DFT results

MACE-MPA-0 (machine-learned potential) gives the (010) surface of SiO2 in #9 (film 12.8 angstroms in thickness) an E_surf of 1.69 J/m2. As measured, SiO2 (amorphous) has a mean surface energy of 0.27 J/m² (surface enthalpy). HSE06@PBE predicts that the (11-20) surface of MgZnO2 in R3m (8.2 Å film) has a calculated bandgap of 3.58 eV. In the lab, Mg0.5Zn0.5O (alloy) shows a band gap of 4.5 eV (film, metastable solid solution). LDA gives an Al atom occupying a Mg lattice site in wurtzite MgO (site fraction 1/18) (remark: doubtful: it includes the strain energy of another functional's geometry) a substitution energy E_sub of 0.08 eV. r2SCAN gives the (10-10) surface of 2H-SiC (hydrogen-terminated film, 13.4 Å thick) a calculated direct band gap of 3.418 eV. When bulk SiC (cubic, F-43m) is measured, the smallest direct gap is 6.0 eV (300 K).